According to rev-vdW-DF2, Ti(C2H4)Cl3 adsorbed on Al-terminated Al3Ti(110) has a longest titanium-chlorine bond length in the adsorbate of 2.50 angstrom. At the rev-vdW-DF2 level, Ti(cyclo[CCHCHCHCH])Cl3 adsorbed on Al-terminated γ-TiAl(110) shows a longest titanium-chlorine bond length in the adsorbate of 2.55 angstrom.